LaY2Ni4Zn2 intermetallic (C2/m), Gd dopant on a La site (Gd(La)), site fraction 1/4 by HSEsol -> density of states within about 0.4 eV of the Fermi level 0.471 states/eV per atom, spin polarisation near the Fermi level 1.35 %, net spin moment of the cell 7.268 μB, largest spin moment on one atom 7.095 μB